| formula | system | theory | remark | activation barrier (from the adsorbed state) [eV] | transition-state energy (relative to the separated reactants) [eV] |
|---|---|---|---|---|---|
| amorphous Si3N4 with 4.3 NH2 and 4.3 NH per nm² | reaction NH2* + EtSH → SEt* + NH3 (EtSH = ethanethiol), 1.16 nm² cell | optB88-vdW//r2SCAN+rVV10 | r2SCAN+rVV10 missed its lab check on barriers; its edge-sharing tetrahedra may be unusually reactive; one patch of a glass that a learned potential made; the slab has a lower form | 1.07 | 0.33 |